compound; space group; system; theory; remark; result
rhombohedral NiRu; R3̄m, rhombohedral; -; PBE+SOC; -; "DOS within ~0.2 eV of EF 1.375 states/eV per atom; average Fermi velocity 3.526 10⁵ m/s"
Pd3In; Pm-3m; (111) surface, 9.1 Å film; PBE; -; E_vac − EF 4.7 eV
rhombohedral Hf₄C₃N; R3̄m, rhombohedral; substitutional boron on the carbon site (B_C) (site 2 of 2), 1/12 substitution; MACE-MPA-0 (machine-learned potential); -; substitutional energy 1.7 eV
tetragonal Pt₅CdAs; P4/mmm, tetragonal; substitutional silicon on the arsenic site (Si_As), 1/4 substitution; PBE; doubtful; DOS within ~0.4 eV of EF 0.477 states/eV per atom